Calculated properties

Calculations on Te-site As (AsTe) (site 1 of 6) in ScBi2SbTe6 (#6) (1 in 24) with r2SCAN+D3(BJ) yield a unit-cell parameter a of 7.464 Å, a b-axis length of 4.255 Å, a cell parameter along the c axis of 10.60 Å, a ⟨d⟩ from the doped site to its 6 NNs of 2.989 Å and a relative change in volume per atom of -2.115 %. Calculations on Ta5W4Ru (P4/mmm) with r2SCAN meta-GGA yield a unit-cell parameter a of 3.206 Å, a cell parameter along the c axis of 16.14 Å, a crystal density of 17.43 g/cm3, an average nearest-neighbor distance of 2.778 Å and a shortest interatomic distance of 2.768 Å. Calculations on a (100) film of Sc2Pt2Ga (about 8 Å thick (on the ordered crystal's own axes)) with DFT (PBEsol) yield a unit-cell parameter a of 5.451 Å, a b-axis length of 7.688 Å, an average nearest-neighbor distance of 2.605 Å and a thickness excluding van der Waals radii of 6.700 Å. Calculations on Sr2CaNAs (#74) with HSE06 hybrid DFT yield a unit-cell parameter a of 7.167 Å, a b-axis length of 9.453 Å and a cell parameter along the c axis of 7.250 Å. Calculations on intermetallic MgPt2Al (#139) with r2SCAN meta-GGA yield a unit-cell parameter a of 4.094 Å and a cell parameter along the c axis of 7.042 Å. Calculations on Al-site Cd (CdAl) in intermetallic YGa4Al (#51) (1 in 4) with r2SCAN meta-GGA (remark: doubtful) yield a unit-cell parameter a of 6.141 Å and a b-axis length of 4.136 Å. With r2SCAN meta-GGA, we obtain for Ta substituting for Ti in Sr2HfTiO6 (C2/m) (1 in 4) a unit-cell parameter a of 9.821 Å, a b-axis length of 5.680 Å, a cell parameter along the c axis of 5.705 Å, a ⟨d⟩ from the doped site to its 6 NNs of 1.980 Å and a relative change in volume per atom of 1.388 %. Calculations on Y3PO3 (#2) with r2SCAN meta-GGA yield a unit-cell parameter a of 3.699 Å, a b-axis length of 6.664 Å and a cell parameter along the c axis of 10.32 Å. Calculations on Mg4Cr4Fe8B15C (#42) with DFT (PBEsol) yield a unit-cell parameter a of 5.802 Å, a b-axis length of 11.44 Å and a cell parameter along the c axis of 17.07 Å. With r2SCAN meta-GGA, we obtain for B-site S (SB) (site 2 of 2) in TaNb2AlB8 (tantalum niobium aluminum boride) (#191) (1 in 32) a unit-cell parameter a of 3.070 Å, a cell parameter along the c axis of 13.85 Å, a ⟨d⟩ from the doped site to its 3 NNs of 2.013 Å and a relative change in volume per atom of 3.966 %. With r2SCAN meta-GGA, we obtain for P-site Ni (NiP) (site 2 of 2) in alpha-cadmium diphosphide (1 in 16) a unit-cell parameter a of 9.814 Å, a b-axis length of 5.374 Å, a cell parameter along the c axis of 5.292 Å, a ⟨d⟩ from the doped site to its 2 NNs of 2.094 Å and a relative change in volume per atom of -0.579 %. Calculations on N-site Si (SiN) (next to 3 Ga and 3 In) in ScInGaN3 (scandium indium gallium nitride) (#164) (1 in 24) with r2SCAN meta-GGA yield a unit-cell parameter a of 3.203 Å, a cell parameter along the c axis of 15.55 Å, a ⟨d⟩ from the doped site to its 6 NNs of 2.429 Å and a relative change in volume per atom of 3.511 %. Calculations on Ca-site Sc (ScCa) (site 3 of 3) in intermetallic SrCa3Cu4 (#156) (1 in 12) with r2SCAN meta-GGA yield a unit-cell parameter a of 4.159 Å, a cell parameter along the c axis of 14.62 Å, a ⟨d⟩ from the doped site to its 6 NNs of 2.783 Å and a relative change in volume per atom of -1.390 %. With r2SCAN meta-GGA, we obtain for Cr4GeC2P (P-6m2) a unit-cell parameter a of 3.000 Å and a cell parameter along the c axis of 11.59 Å. With r2SCAN meta-GGA, we obtain for N-site C (CN) (site 4 of 4) in InAl3N4 (indium aluminum nitride) (#6) (12.5% C) a unit-cell parameter a of 5.264 Å, a b-axis length of 3.154 Å, a cell parameter along the c axis of 5.669 Å, a ⟨d⟩ from the doped site to its 4 NNs of 2.015 Å and a relative change in volume per atom of 1.519 %. Calculations on Hf substituting for Mo in Mo3Ir (Pm-3n) (4.17% Hf) with r2SCAN meta-GGA yield a unit-cell parameter a of 4.982 Å, a ⟨d⟩ from the doped site to its 14 NNs of 2.924 Å and a relative change in volume per atom of 0.958 %. With r2SCAN meta-GGA, we obtain for K-site Cs (CsK) in a sheet of KOsOCl4 (1 in 4) a unit-cell parameter a of 3.694 Å, a b-axis length of 7.525 Å, a thickness excluding van der Waals radii of 3.378 Å, a ⟨d⟩ from the doped site to its 8 NNs of 3.345 Å and a change in the in-plane area per atom of 3.434 %. Calculations on V6Au (R-3) with r2SCAN meta-GGA yield a unit-cell parameter a of 11.22 Å, a cell parameter along the c axis of 2.657 Å, a crystal density of 8.645 g/cm3, an average nearest-neighbor distance of 2.505 Å and a shortest interatomic distance of 2.479 Å. Calculations on Sc substituting for Ti in Ruddlesden–Popper Sr3Ti2O7 (I4/mmm) (1 in 8) with r2SCAN meta-GGA yield a unit-cell parameter a of 3.927 Å, a cell parameter along the c axis of 20.40 Å, a ⟨d⟩ from the doped site to its 6 NNs of 2.051 Å and a relative change in volume per atom of 1.520 %. Calculations on Sn5Ge8C (Cm) with r2SCAN meta-GGA yield a unit-cell parameter a of 7.178 Å, a b-axis length of 4.144 Å and a cell parameter along the c axis of 23.89 Å. Calculations on Te-site N (NTe) (site 2 of 2) in scandium monotelluride (#194) (1 in 16) with r2SCAN meta-GGA yield a unit-cell parameter a of 4.076 Å, a cell parameter along the c axis of 13.71 Å, a ⟨d⟩ from the doped site to its 6 NNs of 2.392 Å and a relative change in volume per atom of -2.910 %. Calculations on Au-site Cd (CdAu) in intermetallic ZrAu2Ga (#225) (1 in 16) with r2SCAN meta-GGA yield a unit-cell parameter a of 6.636 Å, a ⟨d⟩ from the doped site to its 8 NNs of 2.991 Å and a relative change in volume per atom of 0.747 %. Calculations on Te-site I (ITe) (next to 3 Ga) in a sheet of In2Ga4Te3S3 (1 in 9) with r2SCAN meta-GGA yield a unit-cell parameter a of 4.004 Å, a b-axis length of 22.82 Å, a thickness excluding van der Waals radii of 5.585 Å, a ⟨d⟩ from the doped site to its 3 NNs of 2.872 Å and a change in the in-plane area per atom of 1.790 %. With HSE06 hybrid DFT, we obtain for Cd4HgTe5 (cadmium mercury telluride) (#8) a unit-cell parameter a of 15.39 Å, a b-axis length of 4.644 Å, a cell parameter along the c axis of 11.37 Å, a crystal density of 6.053 g/cm3, an average nearest-neighbor distance of 2.841 Å and an interaxial angle β in the conventional cell of 119.5 degrees. With r2SCAN meta-GGA, we obtain for Ti-site W (WTi) in MAX-phase Ti2GaC (1 in 16) a unit-cell parameter a of 3.067 Å, a cell parameter along the c axis of 13.29 Å, a ⟨d⟩ from the doped site to its 3 NNs of 2.088 Å and a relative change in volume per atom of -0.560 %. With r2SCAN meta-GGA, we obtain for S-site As (AsS) (6-fold site) in BaScCuS3 (barium scandium copper sulfide) (#63) (1 in 18) a unit-cell parameter a of 3.896 Å, a b-axis length of 13.51 Å, a cell parameter along the c axis of 9.837 Å, a mean shortest interatomic distance from the doping site of 2.358 Å and a relative change in volume per atom of 0.680 %. Calculations on La-site Gd (GdLa) in K3LaF6 (potassium lanthanum fluoride) (#12) (1 in 4) with DFT (PBEsol) yield a unit-cell parameter a of 11.36 Å, a b-axis length of 6.618 Å, a cell parameter along the c axis of 6.494 Å, a ⟨d⟩ from the doped site to its 6 NNs of 2.214 Å and a relative change in volume per atom of -1.359 %. Calculations on P-site Si (SiP) in In3NP2 (#44) (1 in 10) with r2SCAN meta-GGA yield a unit-cell parameter a of 3.899 Å, a b-axis length of 12.00 Å, a cell parameter along the c axis of 5.640 Å, a ⟨d⟩ from the doped site to its 4 NNs of 2.555 Å and a relative change in volume per atom of 0.442 %. With r2SCAN meta-GGA, we obtain for As-site Si (SiAs) (4-fold site) in Na3Ca3AlAs4 (sodium calcium aluminum arsenide) (#186) (1 in 16) a unit-cell parameter a of 9.393 Å, a cell parameter along the c axis of 7.215 Å, a mean shortest interatomic distance from the doping site of 2.488 Å and a relative change in volume per atom of 0.328 %. Calculations on Hg-site Se (SeHg) in hexagonal mercury(II) oxide (1 in 12) with r2SCAN+rVV10 yield a unit-cell parameter a of 3.624 Å, a cell parameter along the c axis of 8.971 Å, a ⟨d⟩ from the doped site to its 2 NNs of 1.779 Å and a relative change in volume per atom of 4.564 %. Calculations on Pt-site Zn (ZnPt) in intermetallic PtNiAl2 (#119) (1 in 9) with r2SCAN meta-GGA yield a unit-cell parameter a of 3.632 Å, a cell parameter along the c axis of 8.008 Å, a ⟨d⟩ from the doped site to its 12 NNs of 2.638 Å and a relative change in volume per atom of 0.002 %. With r2SCAN meta-GGA, we obtain for Ag-site Cd (CdAg) in intermetallic PtAgBi6 (#148) (1 in 4) a unit-cell parameter a of 6.991 Å, a cell parameter along the c axis of 16.68 Å, a ⟨d⟩ from the doped site to its 6 NNs of 3.057 Å and a relative change in volume per atom of 1.050 %.